- diamond cubic elemental silicon in Fd3̄m, cubic, S_Si, most stable configuration of each charge state: r2SCAN isotropic elastic dipole in charge state +2 with the Fermi level at the VBM (positive for lattice expansion) 0.2 eV